DFT results

Within HSE06, CuHgO2 [C2/m] is found to have a mean atomic volume of 14.6 A^3/atom.
Within r2SCAN, Ba2Y2S5 [Cmcm, No. 63] is found to have a mean atomic volume of 27.8 A^3/atom.
BaIr2O5 [Imma] was studied in r2SCAN, where its mean atomic volume equals 13.5 A^3/atom.
Within r2SCAN+U, Hf2TiO5 [Pbca] is found to have a mean atomic volume of 12.0 A^3/atom.